Computed values

When Bi$_5$Pd$_2$Ge$_3$Sb$_5$O$_{30}$ (space group C2, monoclinic) (gap: own, wavelength: 193, period: 100, width: 30, height: 150) is calculated with Meep, on r²SCAN+rVV10, the ER of the wire-grid polarizer (WGP) at 193 nm is 30.3 dB and the wire grid polarizer transmission (193 nm) is 29 %.

We ran Meep, on r²SCAN+U with the gap of HSE06 on Cu2ZnTi2Ta2O12 (space group Pnn2) and found that its ER of the wire-grid polarizer (WGP) at 193 nm is 48.2 dB and its wire grid polarizer transmission (193 nm) is 27 %.

When HgV$_2$O$_6$ (mercury(II) metavanadate) (space group C2/m, monoclinic) (gap: HSE06, wavelength: 193, period: 100, width: 30, height: 150) is calculated with Meep, on r²SCAN with the gap of HSE06, the ER of the wire-grid polarizer (WGP) at 193 nm is 39.9 dB and the wire grid polarizer transmission (193 nm) is 26 %.

We ran Meep, on r²SCAN with the gap of HSE06 on Li$_2$Ba$_6$AgRe$_3$N$_{12}$ (space group P2$_1$/m, monoclinic) and found that its ER of the wire-grid polarizer (WGP) at 193 nm is 50.8 dB.